Calculated properties

compound & case & method & remark & BDE at 0 K [eV] \\
\hline
the gas-phase dissociation SiBr2I2 → SiBr2I + I & - & B2GP-PLYP-D3(BJ)//ωB97X-D3(BJ) & not checked against measurements & 2.89 \\
the gas-phase dissociation BBr2 → BBr + Br & - & B2GP-PLYP-D3(BJ)//ωB97X-D3(BJ) & not checked against measurements & 2.86 \\
CH2FCH2 + F channel of gas-phase CH2FCH2F dissociation & parent molecule: 1,2-difluoroethane & CCSD(T)//ωB97X-D3(BJ) & not checked against measurements & 4.76 \\
gas-phase dissociation AlH3(NHMe2) → AlH2(NHMe2) + H & - & B2GP-PLYP-D3(BJ)//ωB97X-D3(BJ) & not checked against measurements & 3.68 \\